Calculated properties

At the rev-vdW-DF2//r2SCAN+rVV10 level, H2O adsorbed on a full inhibitor layer of 1,2,4-triazole (bound by triazole + OH* → C2H2N3* + H2O; 3.4 per nm²) on amorphous SiO<sub>2</sub> film surface with an areal OH density of 4.1/nm² (surface cell area 1.45 nm²) (remark: r2SCAN+rVV10 missed its lab check on layers' densities and losses; one patch of a glass that a learned potential made; the slab has a lower form) shows an adsorption energy of the intact molecule, negative when bound of -0.62 eV.
At the LAK on r2SCAN geometries level, an O atom (bonded to 2 In and 1 Ga; to 3 In and 1 Ga without the defect; 2.80 Å from the defect) at interstitial H (charge -1; as H on metal; nearest metals In at 1.7 Å, Ga at 1.9 Å, Ga at 2.9 Å, In at 3.4 Å and In at 3.5 Å) in a-InGaZnO<sub>4</sub> (remark: such values missed their lab check; a learned potential made the glass; usually not the lowest form at this charge) shows an electric quadrupole coupling constant C_Q of the O-17 nucleus of 4.25 MHz.